Simulation summary

Within PBE0-D3(BJ)//ωB97X-D3(BJ), the reactant complex of the gas-phase ligand exchange Ru(dmpd)2 + AlCl3 → Ru(dmpd)Cl + Al(dmpd)Cl2 (singlet; dmpd: 2,4-dimethylpentadienyl) (remark: not checked against measurements) is found to have a 298 K enthalpy referenced to the isolated reactants of -95.3 kJ mol⁻¹.
Sc in place of one Si atom 2.8 Å below the Si/Ti-terminated C54-TiSi2(131) surface (axes a < b < c) was studied in rev-vdW-DF2, where its Sc z-coordinate relative to the top atoms of the clean slab (positive towards vacuum) equals -2.80 angstrom, its distance of Sc from the ideal lattice position equals 0.05 angstrom, its shortest Sc–Si distance equals 2.65 angstrom, its shortest Sc–Ti distance equals 2.71 angstrom, its net Bader charge of Sc equals 1.16 e and its largest shift in a host atom's position equals 0.25 angstrom.